First-principles data

monoclinic HfO2, F_{O}–Ti_{Hf} center, charge 0, spin 1/2, on the O site with 3 Hf at a mean 2.08 Å, about C1 symmetry, nucleus: Ti with 6 O at 2.00 to 2.32 Å and 1 F at 2.21 Å, part of the defect and with the most spin; r2SCAN on HSE06 geometries (remark: not checked against measurements; the sign means little, as η is near 1); ⁴⁷Ti quadrupolar coupling constant: -46.0 MHz
β-Ga2O3 (C2/m, #12), Ti_{Ga}–Zn_{Ga} center, charge +1, spin 1/2, on the Ga site with 4 O at a mean 1.84 Å and the Ga site with 6 O at a mean 2.00 Å, about C1 symmetry, nucleus: Ti with 6 O at 1.81 to 2.14 Å, part of the defect, 4.65 Å from the atom with the most spin; DD-PBE0 on HSE06 geometries (remark: not checked against measurements); ⁴⁷Ti quadrupolar coupling constant: 28.7 MHz
rutile TiO2, Fe_{Ti} defect, charge -1, spin 5/2, about D2h symmetry, nucleus: Ti with 6 O at 1.92 to 2.00 Å, 2.96 Å from the atom with the most spin, mean of 2 alike; r2SCAN on HSE06 geometries (remark: not checked against measurements; the sign means little, as η is near 1); ⁴⁷Ti quadrupolar coupling constant: 18.1 MHz
tetragonal SrTiO3, Os_{Ti} defect, charge -1, spin 1/2, about C4h symmetry, nucleus: Ti with 6 O at 1.85 to 2.02 Å, 3.87 Å from the atom with the most spin, mean of 2 alike; DFT-HSE06 (remark: not checked against measurements; some of the distortion may be the host's own); ⁴⁷Ti quadrupolar coupling constant: -12.1 MHz; asymmetry parameter of the electric-field-gradient (EFG) tensor: 0.00